Simulation summary

1. Ba1 O5 Sn2 in C2/m: r2SCAN hole mass (harmonic mean over directions) 4.390 m_e